Calculations on Fe3GaGe2 [P6/mmm, no. 191] with phonons alone in PBEsol, with the spins held in order, at 300 K yield an electronic mean free path ℓ (300 K, phonon scattering only) of 5.2 nm and a ρ_ph(300 K) of 36.42 uOhm cm.

With r²SCAN+rVV10, we obtain for the (0001) facet of Dy [P63/mmc, no. 194] a γ_surf of 1.24 J m-2.

Calculations on the (10-10) facet of ordered Mg0.5Zn0.5O [P3m1, no. 156] with r²SCAN yield a γ_surf of 1.31 J m-2.

With r²SCAN, we obtain for the (301) facet of MnCo8 [I4/mmm, no. 139] a γ_surf of 2.38 J m-2.

Calculations on La3InTe6 [P21212, no. 18] with r²SCAN+rVV10 yield a wavenumber of the lowest optical phonon at the Γ point of 26 1/cm, a highest phonon frequency at Γ with the non-analytical term correction of 201 1/cm and a highest principal value of the static permittivity tensor ε(0) of 20.9.

With r²SCAN, we obtain for Ce2Co15Ni2 [R-3m, no. 166] a mass density of 8.77 g/cc, an energy above the lowest-energy combination of other phases of 34 meV per atom, a cohesive energy (E_coh) of 4.69 eV per atom and an electronic DOS g(E_F) of 1.09 per eV per atom.

With HSEsol, we obtain for MgZn4Te5 [P3m1] a net spin moment of 0.00 Bohr magnetons per atom.

With Boltzmann equation in the hybrid HSE06, we obtain for Nb3N2 [Immm] (temperature: 60) (remark: without scattering by electrons; metallic, and in good metals electrons carry most of the heat; the lattice part leaves out scattering by electrons, so may be too high) a mean phonon thermal conductivity at 60 K from Boltzmann transport with the HSE06 hybrid functional of 184.99 W/m-K, a LTC in the most thermally resistive direction at 60 K from the phonon Boltzmann equation at the HSE06 level of 156.69 W/m-K and a κ_ph anisotropy ratio (max/min, 60 K, HSE06-BTE) of 1.31.

With r²SCAN+U+rVV10, we obtain for Mn3Fe4V6O24 [P-1, no. 2] a largest atom-resolved magnetic moment of 4.12 μB, a magnetic polarization J of 0.00 T and an energy of the lowest non-ferromagnetic order relative to the ferromagnetic state of -27 meV per magnetic atom.

With HSE06, we obtain for Sn2O3 [R-3, no. 148] a calculated direct band gap of 3.50 eV.

With HSE06, we obtain for Pb2Ti3O8 [C2/m, no. 12] a calculated direct band gap of 3.11 eV and a calculated band-gap energy (incl. SOC) of 2.82 eV.

With r²SCAN, we obtain for CaNb2O4 [Pbcm, no. 57] a bulk elastic modulus of 167 GPa.

With r²SCAN with the coupling to phonons, we obtain for RuZn5 [Immm, no. 71] an electronic heat capacity coefficient γ_el (r2SCAN functional) of 5.70 mJ/(mol K²).

Calculations on orthorhombic SrSnO3 [Pnma] with r²SCAN yield a shear modulus G of 86 GPa and an elastic modulus (E) of 218 GPa.

Calculations on ZnBeTe2 [P-4m2, no. 115] with HSE06+D3 yield a calculated band-gap energy of 2.36 eV.

Calculations on Mg4Sb2O9 [P-3c1] with HSE06 yield a calculated direct band gap of 4.85 eV.

With r²SCAN, we obtain for the (11-21) facet of SrGaAsO [P63mc, no. 186] a γ_surf of 0.83 J m-2.

With r²SCAN, we obtain for SmTaN2 [P63/mmc, no. 194] a minimum ħω_p over polarizations of 1.86 eV, an E_p,mid/E_p,max of the three principal plasma energies of 0.78, a solar absorption efficiency of a flat surface of 50 %, a visible light transmittance of a film 10 nm thick of 21 %, a negative of the ratio of the real to the imaginary part of the permittivity at 633 nm of 0.00 and an optical reflectance for 633 nm light of 50 %.

Calculations on CaHfN2 [R-3m, no. 166] with r²SCAN+rVV10 yield an atomic volume of 12.9 Å3/atom.

With r²SCAN, we obtain for the (1-10) facet of CaSb3 [P-1, no. 2] a γ_surf of 0.36 J m-2.

With r²SCAN, we obtain for HfO2 [P42/nmc] a bulk elastic modulus of 201 GPa. Experimentally, HfO2 (PbCl2 type, Pnma) has a bulk modulus of 340 GPa.

With HSE06, we obtain for TbZnSbO [P4/nmm, no. 129] (remark: 4f levels left out) a calculated band-gap energy of 0.82 eV.

With HSE06, with a core hole, we obtain for fresnoite-type K2V3O8 (element: O) a largest O 1s core-level shift between sites in HSE06 of 0.58 eV.

Calculations on TaMo3Ga2C2 [P3m1, no. 156] with r²SCAN yield a fraction of the positive contribution to thermal expansion canceled by modes with negative Grüneisen parameters at room temperature (r2SCAN) of 0.00 % and a direction-averaged CLTE at room temperature (full QHA with r2SCAN) of 8.0 ppm/°C.